Calculated properties

Experimentally, TiAu (P4/nmm) has a = 3.33 Å (TiCu type (B11), room-temperature phase).
Q: What does PBE+D3 give for alpha-TiAu?
A: The lattice constant a is 3.302 Å and the unit-cell edge length c is 6.032 Å.